{"compound": "CaMgRh2N2 (calcium magnesium rhodium nitride)", "space_group": "P4/mmm, no. 123", "method": "HSEsol", "remark": "doubtful: the cell and its end members may not have kept one structure", "formation energy referenced to the P4/mmm phases of CaRhN and MgRhN [meV per atom]": 93.02}